We ran r2SCAN+D3(BJ) on Sn4ZrS9Te (P3m1) and found that its wavenumber of the lowest-lying optical phonon at the Brillouin zone centre (negative if imaginary) is 13.37 1/cm.
When YCuTe2 (P3m1) is calculated with r2SCAN (remark: without LO-TO splitting), the highest-frequency Γ mode without LO–TO splitting is 184 1/cm.